C9H16BNS (Cc) by r2SCAN+rVV10 -> energy above hull 165 meV/atom, cohesive energy 4.44 eV/atom, density 1.19 g/cm³
Y<sub>2</sub>ScAl<sub>3</sub> (P4/mmm, no. 123) by r2SCAN -> resistivity times mean free path along worst axis 27.8 ×10⁻¹⁶ Ω m²
Nd<sub>3</sub>Pd<sub>6</sub>Sb<sub>5</sub> (Pmmn, no. 59) by r2SCAN -> plasma frequency 3.02 eV, rms Fermi velocity 4.29 ×10⁵ m/s, resistivity times mean free path 25.3 ×10⁻¹⁶ Ω m², lowest plasma frequency 2.40 eV, highest plasma frequency 3.89 eV, resistivity times mean free path along best axis 16.2 ×10⁻¹⁶ Ω m²
calcium scandate (Cmcm, no. 63) by r2SCAN -> mean Bader charge (Ca) 1.57 e, mean Bader charge (Sc) 2.06 e, mean Bader charge (O) -1.42 e
Pb<sub>2</sub>Cu(BO<sub>3</sub>)<sub>2</sub> (P2<sub>1</sub>/c, no. 14) by r2SCAN -> energy above hull 5 meV/atom, cohesive energy 5.36 eV/atom, density 7.09 g/cm³, formation energy with spin-orbit coupling -1.758 eV/atom [measured: density 7.172 g/cm³ (X-ray density)]
IrPt<sub>2</sub>Zn<sub>5</sub> (I4/mmm, no. 139) by r2SCAN -> mean Bader charge (Ir) -0.94 e, mean Bader charge (Pt) -0.78 e, mean Bader charge (Zn) 0.50 e
Ba<sub>2</sub>NF (P-3m1, no. 164) by r2SCAN -> mean Bader basin volume (Ba) 26.9 Å³, mean Bader basin volume (N) 18.5 Å³, mean Bader basin volume (F) 16.6 Å³
Tm<sub>2</sub>S<sub>2</sub>ICl (Pmm2, no. 25) by r2SCAN+rVV10 -> hole density of states mass 1.4 m_e, effective density of valence states at 300 K 4.4e+19 per cm³, distance to the next valence band 0.17 eV